Calculated properties

[r2SCAN+rVV10] (110) surface of ZnF₂, ligand transfer F* + B(CH3)3 → CH3* + BF(CH3)2, which hands CH3 to a top Zn atom (originally bonded to 5 F), simulation cell with a 1.65 nm² cross-section parallel to the surface: length of the new C-Zn bond in the product = 1.96 Å